| Crystal | Space group | Case | observed | Method | Remark | E$_{vac}$ − E$_{CBM}$ [eV] |
|---|---|---|---|---|---|---|
| In$_{3}$PAs$_{2}$ | Imm2, #44 | (100) surface, 4.3 Å thick | - | HSE | - | 3.3 |
| ordered Cd$_{0.5}$Hg$_{0.5}$Se$_{0.5}$Te$_{0.5}$ | P3m1, #156 | (11-20) surface, 4.5 Å thick | - | r²SCAN | - | 3.6 |
| cubic aluminum nitride | F-43m, #216 | (110) surface, 9.3 Å thick | AlN (P63mc): electron affinity = 1.9 eV | r²SCAN+D3(BJ) | - | 2.7 |
| lithium metatitanate | C2/c, #15 | (010) surface, 8.6 Å thick | - | revPBE | - | 4.0 |
| CrOBr | - | sheet | - | HSEsol | - | 4.0 |
| rock-salt magnesia | - | (001) surface, 8.4 Å thick | MgO (Fm-3m): electron affinity = 1 eV | DFT-LDA | - | 1.4 |
| ordered CdS$_{0.5}$Se$_{0.5}$ | P3m1, #156 | (11-20) surface, 4.2 Å thick | - | DFT-LDA | - | 3.9 |
| ordered Sc$_{0.75}$Al$_{0.25}$N | C2/m, #12 | (010) surface, 6.2 Å thick | - | optB88-vdW | doubtful: the cells may differ in a second way, such as a distortion that only some of them made, so their differences needn't come from the stated change | 2.4 |
| Janus SnSSe | P3m1, #156 | ultrathin sheet, N = 3 layers | - | PBE+D3(BJ) | doubtful | 5.7 |
| 1T-Sc2CCl2 | P-3m1 | sheet, 1 layer | - | HSEsol | - | 4.8 |
| Cd$_{2}$HgSTe$_{2}$ | Imm2, #44 | (010) surface, 8.9 Å thick | - | GGA-PBEsol | - | 4.5 |
| ordered In$_{0.5}$Al$_{0.5}$Se | - | ultrathin sheet | - | GGA-PBE | doubtful | 4.4 |